Computed values

Ta3Be2 [P4/mbm, tetragonal], (100) facet
functional: r2SCAN
surface energy: 3.07 J/m2

orthorhombic FeSi2, (211) facet, no spin
functional: r2SCAN
surface energy: 2.19 J/m2

Cr2P4O13 [P2_1/c, monoclinic], (100) facet
functional: r²SCAN+U
surface energy: 0.87 J/m2

γ''-NbNi3 [I4/mmm], (110) surface, no spin
functional: r2SCAN
surface energy: 2.76 J/m2

Ta4BeAl [P4/mcc, tetragonal], (112) facet
functional: r2SCAN
surface energy: 2.90 J/m2

Li5YS4 [P2/m, monoclinic], (100) facet
functional: r2SCAN
surface energy: 0.47 J/m2

stannite-type Cu2FeSnSe4, (112) facet
functional: r2SCAN
remark: may be polar
surface energy: 0.38 J/m2

Zr2RhCu [P2_1/m, monoclinic], (012) facet
functional: r²SCAN+rVV10
surface energy: 1.96 J/m2

monoclinic Li2CO3, (001) facet
functional: r2SCAN
surface energy: 0.26 J/m2

CaBi2Se4 [R-3m, rhombohedral], (0001) facet
functional: r²SCAN+rVV10
surface energy: 0.14 J/m2

Zr3Al2O [P4_132, cubic], (110) facet
functional: r2SCAN
surface energy: 1.86 J/m2

rhombohedral Ca3SiO5 [R3m, rhombohedral], (11-20) facet
functional: r2SCAN
surface energy: 1.37 J/m2

CuInSnS4 [Imma], (011) surface
functional: r²SCAN+rVV10
remark: may be polar
surface energy: 0.72 J/m2

Y4CoCu3 [Pm, monoclinic], (100) facet
functional: r2SCAN
surface energy: 1.29 J/m2

CaGe4O9 [P321], (02-21) surface
functional: r2SCAN
surface energy: 1.02 J/m2

SrPd4Si2 [Cmmm, orthorhombic], (041) facet
functional: r2SCAN
remark: perhaps lowered by a distortion
surface energy: 1.20 J/m2

Ti2TaSn [Cmcm], (001) surface
functional: r2SCAN
surface energy: 1.94 J/m2

Sc4CoNi2 [I4/mmm], (001) surface
functional: r2SCAN
surface energy: 1.00 J/m2

CdSnGeAsP [P1, triclinic], (1-11) facet
functional: r2SCAN
surface energy: 0.67 J/m2

Mn5Co6Ga [Cmmm, orthorhombic], (132) facet
functional: r2SCAN
surface energy: 2.31 J/m2

V-phase Sc2AlSi2, (201) facet
functional: r2SCAN
surface energy: 1.37 J/m2

olivine-type MgAl2S4, (010) facet
functional: r²SCAN+rVV10
surface energy: 0.86 J/m2

Y2CuGe3 [P6/mmm, hexagonal], (11-21) facet
functional: r²SCAN+rVV10
surface energy: 1.23 J/m2

HgSc2O4 [Fd-3m, cubic], (100) facet
functional: r2SCAN
surface energy: 0.94 J/m2